With r2SCAN+rVV10, we obtain for IrAsS4 [C2/m, no. 12] a vibrational Helmholtz energy A_vib at 50 K of 47 meV atom⁻¹, a vibrational Helmholtz energy A_vib at 100 K of 45 meV atom⁻¹, a vibrational Helmholtz energy A_vib at 200 K of 33 meV atom⁻¹, a vibrational Helmholtz energy A_vib at 298 K of 13 meV atom⁻¹, a vibrational Helmholtz energy A_vib at 600 K of -91 meV atom⁻¹ and a vibrational Helmholtz energy A_vib at 1000 K of -287 meV atom⁻¹.
With r2SCAN+rVV10, we obtain for BaTe3 [P-421m] a vibrational Helmholtz energy A_vib at 50 K of 14 meV atom⁻¹, a vibrational Helmholtz energy A_vib at 100 K of 4 meV atom⁻¹, a vibrational Helmholtz energy A_vib at 200 K of -30 meV atom⁻¹, a vibrational Helmholtz energy A_vib at 298 K of -76 meV atom⁻¹, a vibrational Helmholtz energy A_vib at 600 K of -263 meV atom⁻¹ and a vibrational Helmholtz energy A_vib at 1000 K of -570 meV atom⁻¹.
Calculations on ordered Hf0.5Ti0.5N [I41/amd, no. 141] with r²SCAN yield a vibrational Helmholtz energy A_vib at 50 K of 64 meV atom⁻¹, a vibrational Helmholtz energy A_vib at 100 K of 63 meV atom⁻¹, a vibrational Helmholtz energy A_vib at 200 K of 54 meV atom⁻¹, a vibrational Helmholtz energy A_vib at 298 K of 38 meV atom⁻¹, a vibrational Helmholtz energy A_vib at 600 K of -49 meV atom⁻¹ and a vibrational Helmholtz energy A_vib at 1000 K of -220 meV atom⁻¹.
Calculations on Rb2(OH)Br [P21/m, no. 11] with r2SCAN+rVV10 yield a vibrational Helmholtz energy A_vib at 50 K of 75 meV atom⁻¹, a vibrational Helmholtz energy A_vib at 100 K of 68 meV atom⁻¹, a vibrational Helmholtz energy A_vib at 200 K of 44 meV atom⁻¹, a vibrational Helmholtz energy A_vib at 298 K of 9 meV atom⁻¹, a vibrational Helmholtz energy A_vib at 600 K of -136 meV atom⁻¹ and a vibrational Helmholtz energy A_vib at 1000 K of -383 meV atom⁻¹.